Simulation summary

r2SCAN meta-GGA run on HfTiSnO6 (P42nm, No. 102) finished: average QTAIM atomic volume of Hf = 9.9 Å3, average QTAIM atomic volume of Ti = 6.9 Å3, average QTAIM atomic volume of Sn = 9.8 Å3, average QTAIM atomic volume of O = 13.1 Å3
r2SCAN meta-GGA run on Na3TaS4 (Fdd2) finished: average QTAIM atomic volume of Na = 9.9 Å3, average QTAIM atomic volume of Ta = 14.5 Å3, average QTAIM atomic volume of S = 36.7 Å3
r2SCAN meta-GGA run on Rh2IrGe4 (C2/m, No. 12) finished: average QTAIM atomic volume of Rh = 17.6 Å3, average QTAIM atomic volume of Ir = 20.0 Å3, average QTAIM atomic volume of Ge = 16.5 Å3
r2SCAN+rVV10 run on CsSbBr4 (P21/c, No. 14) finished: average QTAIM atomic volume of Cs = 39.2 Å3, average QTAIM atomic volume of Sb = 23.0 Å3, average QTAIM atomic volume of Br = 40.0 Å3
r2SCAN meta-GGA run on RhAs3 (Im-3) finished: average QTAIM atomic volume of Rh = 17.1 Å3, average QTAIM atomic volume of As = 19.7 Å3
r2SCAN meta-GGA run on Ti3Mn4Ga (P4/mmm) finished: average QTAIM atomic volume of Ti = 11.3 Å3, average QTAIM atomic volume of Mn = 16.6 Å3, average QTAIM atomic volume of Ga = 16.2 Å3
r2SCAN+rVV10 run on SrLa4As5 (Immm) finished: average QTAIM atomic volume of Sr = 19.6 Å3, average QTAIM atomic volume of La = 23.2 Å3, average QTAIM atomic volume of As = 37.0 Å3
r2SCAN meta-GGA run on K3Nb3O6(BO3)2 (P31m, No. 157) finished: average QTAIM atomic volume of K = 18.2 Å3, average QTAIM atomic volume of Nb = 8.9 Å3, average QTAIM atomic volume of B = 1.8 Å3, average QTAIM atomic volume of O = 15.0 Å3